First-principles data

compound	space group	case	method	remark	result
AuPdTi$_{2}$Zr$_{2}$	I$\bar{4}$m2, no. 119	-	WC	doubtful: it includes the strain energy of another functional's geometry	energy of mixing from Zr4PdAu and Ti4PdAu in the P4/mmm structure 38.16 meV/atom
TaNb2W5	Cmcm	-	r²SCAN	-	volume 16.6 Å³/atom
Ru5Si3	Pbam	Sn substituting for Ru (next to 8 Ru and 6 Si), 1 in 20	PBEsol	-	density of states within about 0.4 eV of the Fermi level 0.619 states/eV per atom
Al$_{2}$Ga$_{3}$SbN$_{3}$As$_{3}$	P31m, no. 157	(10$\bar{1}$0) slab, slab thickness = 15.4 Å	r²SCAN	-	surface energy -0.69 J/m2
Ba$_{3}$WO$_{6}$ (tribarium tungstate)	P2$_{1}$/c, no. 14	-	PBEsol	-	shear modulus (Hill average) 32.06 GPa; Young's modulus (Hill average) 87.29 GPa; Poisson's ratio (Hill average) 0.361
SnCd$_{4}$S$_{5}$	I4/mmm, no. 139	neutral sulfur vacancy ($\mathrm{V_{S}}$) (next to 2 Cd and 4 Sn), supercell size: 50 atoms	r²SCAN	-	density of states within about 0.4 eV of the Fermi level 0.101 states/eV per atom
orthorhombic magnesium silicon nitride	Pna2$_{1}$, no. 33	magnesium-site hafnium ($\mathrm{Hf_{Mg}}$), 1/8 substitution	r²SCAN	-	net spin moment of the cell 2 μB; largest spin moment on one atom 0.616 μB
Cd$_{2}$SSe	P$\bar{4}$m2, no. 115	-	HSE06	-	lattice constant a 4.255 Å; lattice constant c 12.01 Å